Crystal	Space group	System	Method	Nearest-neighbor La-Sb distance (charge state +1) [Å]	Lanthanum displacement from the lattice site in the +1 charge state [Å]	Nearest-neighbor La-Sb distance (charge state 0) [Å]	Lanthanum displacement from the lattice site in the 0 charge state [Å]
cubic aluminum antimonide (AlSb)	F-43m	lanthanum on the aluminum site	r2SCAN+rVV10	3.05	1.15	2.99	1.54